Within PBEsol on HSE06 geometries, a Si dangling bond (backed by two Ge and one O) with Al in place of the Si (charge 0; 0.7 Å into the Si0.75Ge0.25 from the Si0.75Ge0.25/SiO2 interface at the channel's lower face; nearest its centre are Al at 0.0 Å, O at 1.7 Å and Ge at 2.4 Å) in a stack of HfO₂/SiO₂ gate stack on Si₀.₇₅Ge₀.₂₅(001) biaxially strained to Si (remark: atoms' shifts narrowly missed their lab check; one small model of the interface; the alloy is an ordered stand-in) is found to have an O 1s ΔBE due to the defect (initial state, single atom, r = 1.7 Å from the defect centre) of -0.49 eV, a mean defect-induced chemical shift of the germanium 2p binding energy (initial state, 2 atoms at 2.4 Å from the defect centre) of -0.10 eV, a Si 2p ΔBE due to the defect (initial state, single atom, r = 3.0 Å from the defect centre) of -0.19 eV, a Si 2p ΔBE due to the defect (initial state, single atom, r = 3.4 Å from the defect centre) of 0.06 eV, a Si 2p ΔBE due to the defect (initial state, single atom, r = 3.6 Å from the defect centre) of 0.02 eV and a Si 2p ΔBE due to the defect (initial state, single atom, r = 3.9 Å from the defect centre) of -0.01 eV.